| Formula | Symmetry | System | Theory | E_vac − E_CBM [eV] | experiment |
|---|---|---|---|---|---|
| tin monoxide | Pbcm | 2D slab, 1 layer | vdW-DF-cx | 2.68 | SnO (P4/nmm): electron affinity 3.8 eV (printed film about 4 nm thick, UPS) |
| (110) cubic mercury telluride surface | F-43m | 13.8 Å film | GGA-PBE | 4.44 | HgTe (F-43m): electron affinity 5.5 eV |